| Crystal | Symmetry | Theory | Remark | Mean Fermi velocity ⟨v_F⟩ [10⁵ m/s] |
|---|---|---|---|---|
| AuZn | P-6m2 | WC | doubtful | 9.888 |